formula, space group, case, functional, remark, defect formation energy [eV]
W₄S₃O₅, -, "neutral vacant O site (Va_{O}) (site 4 of 4) in a sheet, 36-atom supercell, referenced to the pure elements", DFT (LDA), doubtful: it includes the strain energy of another functional's geometry, 5.1
ordered Ga₀.₅Al₀.₅As, R3m, "neutral vacant Al site (Va_{Al}) (site 1 of 2), 32-atom supercell, referenced to the pure elements", vdW-DF-cx, doubtful: it includes the strain energy of another functional's geometry, 3.8
WIrO₄, Cmmm, "neutral vacant O site (Va_{O}) (next to 2 Ir and 1 W), 24-atom supercell, referenced to the pure elements", TPSS, doubtful: it includes the strain energy of another functional's geometry, 3.6
Ru₂Pt, R32, "neutral vacant Pt site (Va_{Pt}), 24-atom supercell, Pt-rich conditions", DFT-PBEsol, -, 2.0
alpha-MoSi₂, -, "neutral vacant Si site (Va_{Si}), 27-atom supercell, Mo-rich conditions", MACE-MPA-0 (machine-learned potential), -, 1.4
CsCd₄As₃, R3̄m, "neutral vacant Cs site (Va_{Cs}), 32-atom supercell, referenced to the pure elements", DFT-r2SCAN, -, 2.3
PtPdSi, I4̄m2, "neutral Pt on the Si site (Pt_{Si}), +3% biaxial (001) strain, 24-atom supercell, elemental reference states", SevenNet-0 (machine-learned potential), -, 3.0
HCrO₂, Pm, "neutral interstitial H (Hᵢ), 32-atom supercell, referenced to the pure elements", DFT-PBEsol, -, 1.9
Sn₃STe₂, P3̄m1, "neutral vacant Te site (Va_{Te}), 24-atom supercell, referenced to the pure elements", DFT-PBEsol, doubtful, 2.0
ordered Ti₂In₀.₅Al₀.₅N, P6̄m2, "neutral In on the Ti site (In_{Ti}) (site 1 of 2), 32-atom supercell, referenced to the pure elements", DFT-PBE, -, 3.8
double perovskite Ba₂CaOsO₆, -, "neutral Ca on the Ba site (Ca_{Ba}), 30-atom supercell, referenced to the pure elements", PET-OMat-S (machine-learned potential), -, 0.7
ScGa₃O₆, P3̄m1, "neutral vacant O site (Va_{O}) (next to 4 Ga), 30-atom supercell, referenced to the pure elements", SevenNet-0 (machine-learned potential), -, 4.7